Crystal & Space group & Functional & Remark & Energy of formation [eV per atom] \\
\hline
gallium aluminum phosphide GaAl6P7 & Cm, monoclinic & DFT-LDA & doubtful: it includes the strain energy of another functional's geometry & -0.6 \\